DFT results

RuCoGeSi (P21), (100) surface, 13.9 Å film by PBEsol -> mean density of states in a window of roughly ±0.2 eV centred on EF 0.555 states/eV per atom, spin polarization near the Fermi level -11.49 %, largest local spin magnetic moment μ_spin 0.608 Bohr magnetons
α-quartz GeO₂ by PBEsol -> theoretical energy band gap 3.00 eV; vs experiment: band gap 6.6 eV (hexagonal, quartz type)